Within SOGGA, YCoGa (10-10) (P-62m) (17.9 Å thin film) is found to have a work function of 3.04 eV. Within optPBE-vdW, a neutral Ni vacancy in Ba2NiGe (R3m) (28-atom cell) is found to have a density of states within about 0.4 eV of the Fermi level of 0.882 states/eV per atom. Ni2CuIn (100) (I4/mmm) (5.8 Å thin film) was studied in DFT-PBEsol, where its surface energy equals 1.70 J/m². Within DFT-r2SCAN, MnB (Cmcm) is found to have a density of states within about 0.4 eV of the Fermi level of 0.352 states/eV per atom, a spin polarisation near the Fermi level of 7.80 % and a largest spin moment on one atom of 2.234 μB. A neutral Zr-site vacancy (VZr) in Hf3ZrMn2 (P4/mmm) (supercell of 24 atoms) was studied in DFT-PBEsol, where its density of states within about 0.4 eV of the Fermi level equals 1.306 states/eV per atom, its spin polarisation near the Fermi level equals -2.65 % and its largest spin moment on one atom equals 0.079 μB. A slab model of the (110) surface of MgIr8 (approximately 12 Å thick, {100} in cubic notation, with platinum replacing the outermost iridium) was studied in DFT-PBEsol, where its density of states within about 0.2 eV of the Fermi level equals 1.138 states/eV per atom. Within DFT-HSE06, a neutral O-site vacancy (VO) (2-fold site) in Hg2ZnO3 (Cmc21) (supercell of 36 atoms) is found to have a theoretical widest gap near the Fermi level of 1.164 eV and a theoretical gap between filled and empty levels of 1.164 eV. In experiments on bulk In2O3 (bixbyite, Ia-3), the optical gap is 3.71 eV. corundum-type In2O3 (0001) (7.3 Å thin film) was studied in WC, where its theoretical smallest direct gap equals 1.715 eV.